Simulation summary

Mo5RuAl2 [P-4m2, #115], +1.6% isotropic strain within the (110) plane / DFT (PBEsol) / cell volume per atom: 15.0 Å^3/atom
Li2ZnO2 [P21/c, #14] / DFT (PBE) / cell volume per atom: 10.7 Å^3/atom